Ti4WIr3 intermetallic (I4/mmm) was studied in PBEsol+SOC, where its median phonon energy weighted by contribution to the resistivity at 77 K equals 12 meV.

The Cd 3d5/2 core level of MgCdTe2 (I-42d) was studied in HSE06 hybrid DFT, where its binding energy with respect to the top of the valence band equals 401.92 eV.

Within r2SCAN meta-GGA, Eu2BN2Br (R-3m) is found to have a computed band-gap energy of 0.12 eV.

nickel scandium oxide (Ni2Sc2O7) (Fd-3m) was studied in r2SCAN+U+SOC (remark: The undoped crystal's own electrons and holes change the coefficient by 10 μV/K or more up to 10¹⁹ per cm³ at 900 K, and the second set's often at heavier doping and lower temperature too. Those values hang on the gap, and on giving electrons and holes the same relaxation time. HSE06 gives these bands a gap of 1.99 eV), where its ni(600 K) equals 2.2e+16 per cm³ and its ni(900 K) equals 1.2e+18 per cm³.